monoclinic CuGaSTe (space group Cc) was studied in WC, where its theoretical lowest direct band-gap energy E_dir equals 0.411 eV.